DFT results

Calculations on the (100) facet of HfAg3 (space group No. 129) (film 8.0 angstroms in thickness) with r²SCAN yield an avg. NN distance r_NN of 2.838 Å, a z_max − z_min of the slab's atomic positions of 6.782 Å and a separation of the closest pair of atoms of 2.760 Å.
Calculations on Pd2Ni3 (space group No. 166) with MACE-MPA-0 (machine-learned potential) yield a lowest zone-centre optic mode frequency (negative when imaginary) of 63.84 1/cm.
Calculations on Ba5Zn4Ga (space group No. 123) with MACE-MPA-0 (machine-learned potential) yield a single-crystal elastic constant C44 of 18.98 GPa, a Poisson's ratio from the Hill-averaged bulk and shear moduli of 0.228, a longitudinal wave speed c_L in a polycrystal of 3.204 km s⁻¹, a v_t (polycrystal) of 1.901 km s⁻¹ and a Debye temperature Θ_D from the average sound velocity of 192.4 K.
With HSE06, we obtain for the (10-10) facet of HfCoAl (space group No. 189) (film 11.8 angstroms in thickness) (remark: doubtful: it includes the strain energy of another functional's geometry) a specific surface energy of 2.34 J/m2.
With r²SCAN, we obtain for Mg3PdAl3SnGe (space group No. 174) a heat of formation of -0.33 eV atom⁻¹.
With SevenNet-l3i5+D3(BJ) (machine-learned potential), we obtain for Sr4O3F2 (space group No. 12) a bulk modulus K of 64 GPa.
Calculations on a neutral O interstitial in In2GaSb3 (space group P21) (24-atom cell, from the pure elements) with r²SCAN+D3(BJ) (remark: doubtful: it includes the strain energy of another functional's geometry) yield an E_form of -1.53 eV.
With PBEsol, we obtain for Rb2Li4Br5Cl (space group No. 5) an average electronic part of the relative permittivity of 2.976 and a long-wavelength refractive index n_∞ averaged over polarisation directions of 1.725.
Calculations on the Na_i⁰ defect in CsNa2P (space group No. 59) (32-atom host supercell, chemical potentials taken from the elemental phases) with BEEF-vdW yield an E_form of 1.28 eV.
With PBEsol, we obtain for Fe substituting for Co in CoV (space group Pm-3m) (1 in 16) a substitution energy E_sub of -0.17 eV.
Calculations on the (100) facet of Ti2CoIn (space group No. 12) (film 18.5 angstroms in thickness) with r²SCAN yield an avg. NN distance r_NN of 2.440 Å, a z_max − z_min of the slab's atomic positions of 17.78 Å and a separation of the closest pair of atoms of 2.173 Å.
With rSCAN, we obtain for the V_Mo⁰ defect (next to 3 C and 3 N) in TiMo3C2N2 (space group No. 187) (32-atom host supercell, chemical potentials taken from the elemental phases) (remark: doubtful: it includes the strain energy of another functional's geometry) an E_form of 2.51 eV.
With PET-OMAD-S (machine-learned potential), we obtain for NbV2C (space group No. 63) a heat of formation of -0.43 eV atom⁻¹.
With PBEsol, we obtain for Ta2NbW3 (space group No. 65) a bulk modulus K of 259 GPa.
Calculations on SrCaCuGe2Si (space group No. 69) with r²SCAN yield a length of lattice vector a of 8.276 Å, a lattice constant b of 9.020 Å and a c-axis lattice parameter of 14.30 Å.
With HSE06, we obtain for the V_Al⁰ defect (next to 8 Al and 4 Ta) in Ta4Al5 (space group No. 139) (cell size N_atoms = 27) a D(E) averaged from about 0.4 eV below to about 0.4 eV above E_F of 0.322 states/eV per atom.